DFT results

| Crystal | Case | Functional | Remark | Result |
|---|---|---|---|---|
| low-density non-crystalline InGaZnO4 (mass density 5.53 g/cm³) | In atom (neighbours O at 2.08, 2.13, 2.14, 2.41 and 2.58 Å; nearest metal Ga at 3.10 Å; 1.93 Å from the defect) with the most spin in its sphere at an O vacancy holding one H (charge 0; as H on metal; the missing O was bonded to 3 In and 1 Ga; nearest metals In at 1.9 Å, Zn at 2.1 Å, In at 2.3 Å, Ga at 3.0 Å and Ga at 3.5 Å) | LAK on r2SCAN geometries | not checked against measurements; a learned potential made the glass; the isotropic part lacks core polarization; this form is never the stable one in HSE06 | ¹¹⁵In Fermi contact hyperfine coupling 3849 MHz; smallest-magnitude principal value of the ¹¹⁵In hyperfine tensor 3773 MHz; ¹¹⁵In HFCC (intermediate-magnitude principal component) 3780 MHz; strongest principal hyperfine coupling to the indium-115 nucleus 3993 MHz |
| amorphous In-Ga-Zn oxide (In:Ga:Zn = 1:1:2) | metal with the most spin at an O vacancy holding one H (charge 0; with one electron trapped on metals) | LAK on r2SCAN geometries | not checked against measurements; a learned potential made the glass; the isotropic part lacks core polarization; such forms are almost never the stable ones; most sites may ionize in a larger cell | isotropic ¹¹⁵In hyperfine coupling (mean over 9 sites where that is In) 4050 MHz; lowest ¹¹⁵In Fermi contact hyperfine coupling over 9 sites where the metal in question is In 1980 MHz; maximum isotropic ¹¹⁵In hyperfine coupling constant among 9 sites where that atom is In 6236 MHz; scatter (1σ) of the isotropic ¹¹⁵In hyperfine coupling (over 9 sites where that is In) 1637 MHz |